With GGA-PBEsol, we obtain for ZrTiNi2Ge4 [P4mm] (remark: without LO-TO splitting) a highest phonon wavenumber at q = 0 (without LO–TO splitting) of 276 cm⁻¹.
Calculations on CaPtP (calcium platinum phosphide) [P6_3/mmc, #194] with GGA-PBEsol (remark: without LO-TO splitting) yield a highest phonon wavenumber at q = 0 (without LO–TO splitting) of 346 cm⁻¹.
With r2SCAN meta-GGA, we obtain for ordered In0.375Ga0.625N [P3m1, #156] (remark: without LO-TO splitting) a highest phonon wavenumber at q = 0 (without LO–TO splitting) of 725 cm⁻¹.
With HSE06 hybrid DFT, we obtain for CuAlBr4 (copper aluminum bromide) [I-4, #82] (remark: without LO-TO splitting) a highest phonon wavenumber at q = 0 (without LO–TO splitting) of 389 cm⁻¹.
Calculations on η-AuSn4 [Ccce] with WC (remark: without LO-TO splitting) yield a highest phonon wavenumber at q = 0 (without LO–TO splitting) of 147 cm⁻¹.
With PET-OMAD-S (machine-learned potential), we obtain for NbGe2 (niobium germanide) [I4/mmm, #139] (at the lattice parameters of WGe2) (remark: without LO-TO splitting) a highest phonon wavenumber at q = 0 (without LO–TO splitting) of 235 cm⁻¹.
With GGA-PBEsol, we obtain for Ti6C (titanium carbide) [P-31m, #162] (at the lattice parameters of Ti6N) (remark: without LO-TO splitting) a highest phonon wavenumber at q = 0 (without LO–TO splitting) of 629 cm⁻¹.
With r2SCAN meta-GGA, we obtain for MgBaAsBr [P4/nmm, #129] (under biaxial strain of +1% in the (110) plane) (remark: without LO-TO splitting) a highest phonon wavenumber at q = 0 (without LO–TO splitting) of 267 cm⁻¹.